Simulation summary

Q: What does PET-OMAD-S+D3(BJ) (machine-learned potential) give for BeZn2Te2Se in Cm, monoclinic?
A: The S-wave velocity of the polycrystalline material is 2.242 km/s and the Debye temperature (elastic) is 261.0 K.

Task: estimate the EAM (force field) result for Co4Pd5PtNi2 in P1, triclinic.
Answer: S-wave velocity of the polycrystalline material 2.285 km/s and Debye temperature (elastic) 324.9 K

Task: estimate the GGA-PBEsol result for HfNi6Zn in P-6m2, hexagonal.
Answer: S-wave velocity of the polycrystalline material 2.449 km/s and Debye temperature (elastic) 360.7 K

Q: What does PET-OMAD-S+D3(BJ) (machine-learned potential) give for Sr6AlGa3As8 in P1?
A: The S-wave velocity of the polycrystalline material is 2.379 km/s and the Debye temperature (elastic) is 268.6 K.

Task: estimate the GGA-PBEsol result for La4PdPSe2 in P2/m, monoclinic.
Answer: S-wave velocity of the polycrystalline material 2.193 km/s and Debye temperature (elastic) 243.2 K

Task: estimate the SevenNet-0 (machine-learned potential) result for HfSc2PdCu2Zn3 in Amm2, orthorhombic.
Answer: S-wave velocity of the polycrystalline material 1.661 km/s and Debye temperature (elastic) 219.3 K

Q: What does GGA-PBEsol give for BaIrPdO6 in P312?
A: The S-wave velocity of the polycrystalline material is 2.256 km/s and the Debye temperature (elastic) is 306.5 K.

Q: What does PET-MAD-S 1.6 (machine-learned potential) give for Lu2Pt10AsP in I4/mmm, tetragonal?
A: The S-wave velocity of the polycrystalline material is 1.703 km/s and the Debye temperature (elastic) is 224.8 K.

Q: What does GGA-PBEsol give for Pd10SeS in P-1, triclinic?
A: The S-wave velocity of the polycrystalline material is 1.988 km/s and the Debye temperature (elastic) is 273.2 K.

Task: estimate the PET-OMAD-S+D3(BJ) (machine-learned potential) result for Li8Ba2BiSb3 in Pm, monoclinic.
Answer: S-wave velocity of the polycrystalline material 2.265 km/s and Debye temperature (elastic) 263.3 K

Task: estimate the GGA-PBEsol result for ScVO3 in R-3, rhombohedral.
Answer: S-wave velocity of the polycrystalline material 3.548 km/s and Debye temperature (elastic) 541.7 K

Task: estimate the GGA-PBEsol result for MnIr3 in P63/mmc, hexagonal (remark: not the ground state).
Answer: S-wave velocity of the polycrystalline material 2.895 km/s and Debye temperature (elastic) 404.9 K

Task: estimate the GGA-PBEsol result for Ru4FeIr4 in I4/mmm, tetragonal.
Answer: S-wave velocity of the polycrystalline material 3.596 km/s and Debye temperature (elastic) 499.4 K

Task: estimate the Stillinger-Weber (force field) result for Zn3CdSSe2Te in Ima2.
Answer: S-wave velocity of the polycrystalline material 2.497 km/s and Debye temperature (elastic) 285.3 K

Task: estimate the r²SCAN result for BaAsP2 in P-1.
Answer: S-wave velocity of the polycrystalline material 2.357 km/s and Debye temperature (elastic) 263.2 K

Task: estimate the PET-OMat-S (machine-learned potential) result for IrRhGa8Al2 in I422, tetragonal.
Answer: S-wave velocity of the polycrystalline material 2.477 km/s and Debye temperature (elastic) 320.1 K

Q: What does MACE-MPA-0 (machine-learned potential) give for Li11MgNi4Ag2 in Cm, monoclinic?
A: The S-wave velocity of the polycrystalline material is 1.871 km/s and the Debye temperature (elastic) is 258.2 K.

Q: What does MACE-MPA-0 (machine-learned potential) give for Mo3W3Ir4Ni2 in Imm2, orthorhombic?
A: The S-wave velocity of the polycrystalline material is 2.358 km/s and the Debye temperature (elastic) is 324.8 K.

Task: estimate the MEAM (force field) result for Mn3Fe6Co4Ni2 in P-1.
Answer: S-wave velocity of the polycrystalline material 2.645 km/s and Debye temperature (elastic) 391.1 K

Task: estimate the PET-OMat-S (machine-learned potential) result for Ba3Hf3As2P4 in P-1, triclinic.
Answer: S-wave velocity of the polycrystalline material 2.514 km/s and Debye temperature (elastic) 282.3 K

Task: estimate the PET-MAD-S 1.6 (machine-learned potential) result for Mg5STe2Se2 in Cm, monoclinic.
Answer: S-wave velocity of the polycrystalline material 2.225 km/s and Debye temperature (elastic) 244.0 K

Task: estimate the PET-OMat-S (machine-learned potential) result for Y4CoNi3Sn2 in Cm, monoclinic (remark: doubtful: it relaxed to a cell whose proportions differ from the given one's by over 8%).
Answer: S-wave velocity of the polycrystalline material 2.219 km/s and Debye temperature (elastic) 271.6 K

Q: What does r²SCAN give for Ru2SnPb3 in Fmm2?
A: The S-wave velocity of the polycrystalline material is 2.001 km/s and the Debye temperature (elastic) is 240.3 K.

Task: estimate the MACE-MPA-0+D3(BJ) (machine-learned potential) result for Y4Cu4O4Se3S in I4mm, tetragonal.
Answer: S-wave velocity of the polycrystalline material 2.347 km/s and Debye temperature (elastic) 311.4 K